{"compound": "cubic CsCdCl3", "space_group": "Pm-3m", "system": "+4.5% biaxial strain in the (001) plane", "method": "SevenNet-0+D3(BJ) (machine-learned potential)", "strain-induced change in total energy [meV/atom]": 20.15, "average in-plane stress (tensile positive) [GPa]": 2.250}
{"compound": "Pb2SnS3", "space_group": "Immm", "system": "+1.5% biaxial strain in the (010) plane", "method": "DFT (PBEsol)", "strain-induced change in total energy [meV/atom]": 5.370, "average in-plane stress (tensile positive) [GPa]": 2.204}
{"compound": "Zr3GeO8", "space_group": "I-42m", "system": "+0.75% shear strain between [001] and [110]", "method": "r2SCAN meta-GGA", "strain-induced change in total energy [meV/atom]": 0.054, "τ_shear [GPa]": 0.212}
{"compound": "CuAuSn", "space_group": "I4/mmm", "system": "+1.5% biaxial strain in the (001) plane, other dimensions held", "method": "PET-OMAD-S (machine-learned potential)", "strain-induced change in total energy [meV/atom]": 4.964, "average in-plane stress (tensile positive) [GPa]": 2.821}
{"compound": "wurtzite InAs", "space_group": "P63mc", "system": "-1% uniaxial strain along [11-20]", "method": "GFN1-xTB (tight binding)", "strain-induced change in total energy [meV/atom]": 0.363, "uniaxial stress (tension positive) [GPa]": -0.436}
{"compound": "Nb8Ni3Ru", "space_group": "C2/m", "system": "-1% biaxial strain in the (001) plane", "method": "PET-OMAD-S (machine-learned potential)", "strain-induced change in total energy [meV/atom]": 1.918, "average in-plane stress (tensile positive) [GPa]": -2.052}
{"compound": "BaB2HfO6", "space_group": "R-3", "system": "+2% uniaxial strain along [11-20], other dimensions held", "method": "DFT (PBEsol)", "strain-induced change in total energy [meV/atom]": 3.834, "uniaxial stress (tension positive) [GPa]": 4.709}
{"compound": "TiSi3C4", "space_group": "Pmm2", "system": "+0.5% biaxial strain in the (001) plane", "method": "GFN1-xTB (tight binding)", "strain-induced change in total energy [meV/atom]": 0.507, "average in-plane stress (tensile positive) [GPa]": 1.423}
{"compound": "B3N2P", "space_group": "I-4m2", "system": "-2.4% uniaxial strain along [110], other dimensions held", "method": "DFT (PBEsol)", "strain-induced change in total energy [meV/atom]": 7.641, "uniaxial stress (tension positive) [GPa]": -13.36}
{"compound": "LaY3Pd4O10", "space_group": "Pm", "system": "+2.4% biaxial strain in the (001) plane", "method": "DFT (PBEsol)", "strain-induced change in total energy [meV/atom]": 9.725, "average in-plane stress (tensile positive) [GPa]": 4.875}
{"compound": "MgZrIrCo", "space_group": "F-43m", "system": "+3% biaxial strain in the (110) plane", "method": "MACE-MPA-0 (machine-learned potential)", "strain-induced change in total energy [meV/atom]": 19.23, "average in-plane stress (tensile positive) [GPa]": 6.000}
{"compound": "Y5InN6", "space_group": "P2/m", "system": "+2.4% biaxial strain in the (010) plane, other dimensions held", "method": "DFT (PBEsol)", "strain-induced change in total energy [meV/atom]": 19.56, "average in-plane stress (tensile positive) [GPa]": 8.811}
{"compound": "ordered AlP0.25As0.75", "space_group": "Pmm2", "system": "-1.5% uniaxial strain along [001]", "method": "DFT (PBEsol)", "strain-induced change in total energy [meV/atom]": 1.151, "uniaxial stress (tension positive) [GPa]": -1.060}
{"compound": "GaAl2As2Sb", "space_group": "Imm2", "system": "+1.2% biaxial strain in the (010) plane", "method": "PET-OMAD-S (machine-learned potential)", "strain-induced change in total energy [meV/atom]": 2.794, "average in-plane stress (tensile positive) [GPa]": 1.487}
{"compound": "magnesium boron nitride (Mg3BN3)", "space_group": "P4/mmm", "system": "-3% biaxial strain in the (001) plane", "method": "PET-MAD-S 1.6 (machine-learned potential)", "strain-induced change in total energy [meV/atom]": 18.95, "average in-plane stress (tensile positive) [GPa]": -10.10}
{"compound": "La2Pt4ZnAg3", "space_group": "C222", "system": "-1% biaxial strain in the (100) plane", "method": "SevenNet-l3i5 (machine-learned potential)", "strain-induced change in total energy [meV/atom]": 2.015, "average in-plane stress (tensile positive) [GPa]": -1.562}
{"compound": "t-zirconia", "system": "+2% biaxial strain in the (100) plane, other dimensions held", "method": "PET-MAD-S 1.6 (machine-learned potential)", "strain-induced change in total energy [meV/atom]": 10.46, "average in-plane stress (tensile positive) [GPa]": 6.938}
{"compound": "Mg2PN3", "space_group": "Cmc21", "system": "+1% uniaxial strain along [001], other dimensions held", "method": "BLYP", "strain-induced change in total energy [meV/atom]": 0.605, "uniaxial stress (tension positive) [GPa]": 1.939}
{"compound": "SnGe2Si5", "space_group": "Pmm2", "system": "-2.4% biaxial strain in the (100) plane", "method": "PET-OMat-S (machine-learned potential)", "strain-induced change in total energy [meV/atom]": 13.34, "average in-plane stress (tensile positive) [GPa]": -3.887}
{"compound": "HfAuGa", "space_group": "F-43m", "system": "+2% biaxial strain in the (001) plane", "method": "TM", "strain-induced change in total energy [meV/atom]": 7.521, "average in-plane stress (tensile positive) [GPa]": 3.334}
{"compound": "In2GaP3", "space_group": "I-4m2", "system": "-1.5% biaxial strain in the (001) plane", "method": "vdW-DF2", "strain-induced change in total energy [meV/atom]": 3.112, "average in-plane stress (tensile positive) [GPa]": -1.270}
{"compound": "BeZnO2", "space_group": "I-42d", "system": "+1.5% biaxial strain in the (100) plane", "method": "DFT (PBEsol)", "strain-induced change in total energy [meV/atom]": 2.338, "average in-plane stress (tensile positive) [GPa]": 3.163}
{"compound": "Al2NP", "space_group": "Pmc21", "system": "-3% biaxial strain in the (010) plane, other dimensions held", "method": "r2SCAN meta-GGA", "strain-induced change in total energy [meV/atom]": 27.96, "average in-plane stress (tensile positive) [GPa]": -10.60}
{"compound": "Zn5S2Se3", "space_group": "Imm2", "system": "-1.2% uniaxial strain along [010]", "method": "MACE-MPA-0 (machine-learned potential)", "strain-induced change in total energy [meV/atom]": 0.797, "uniaxial stress (tension positive) [GPa]": -0.960}
{"compound": "Sc2InGaN4", "space_group": "R3m", "system": "+2.4% uniaxial strain along [0001], other dimensions held", "method": "PET-OMAD-S (machine-learned potential)", "strain-induced change in total energy [meV/atom]": 7.191, "uniaxial stress (tension positive) [GPa]": 8.698}
{"compound": "zinc silicate-III", "space_group": "Pnma", "system": "-0.5% biaxial strain in the (010) plane", "method": "DFT (PBEsol)", "strain-induced change in total energy [meV/atom]": 0.219, "average in-plane stress (tensile positive) [GPa]": -0.580}
{"compound": "GaAl2P2As", "space_group": "I-4m2", "system": "+3% biaxial strain in the (001) plane", "method": "PET-OMAD-S (machine-learned potential)", "strain-induced change in total energy [meV/atom]": 12.48, "average in-plane stress (tensile positive) [GPa]": 3.076}
{"compound": "CaSnS2", "space_group": "P4/mmm", "system": "-3% biaxial strain in the (001) plane", "method": "DFT-LDA", "strain-induced change in total energy [meV/atom]": 24.25, "average in-plane stress (tensile positive) [GPa]": -6.205}
{"compound": "MgCN2", "space_group": "R-3m", "system": "-0.5% uniaxial strain along [0001]", "method": "DFT-LDA", "strain-induced change in total energy [meV/atom]": 0.334, "uniaxial stress (tension positive) [GPa]": -1.829}
{"compound": "Ta4AlW5", "space_group": "P4/mmm", "system": "+1% biaxial strain in the (001) plane, other dimensions held", "method": "EAM (force field)", "strain-induced change in total energy [meV/atom]": 5.346, "average in-plane stress (tensile positive) [GPa]": 4.994}
{"compound": "Li2CdSnS4", "space_group": "I-42m", "system": "-1.5% biaxial strain in the (001) plane", "method": "DFT (PBEsol)", "strain-induced change in total energy [meV/atom]": 1.771, "average in-plane stress (tensile positive) [GPa]": -0.866}
{"compound": "Hg3SeTe2", "space_group": "I-4m2", "system": "-0.75% uniaxial strain along [100]", "method": "Stillinger-Weber (force field)", "strain-induced change in total energy [meV/atom]": 0.243, "uniaxial stress (tension positive) [GPa]": -0.326}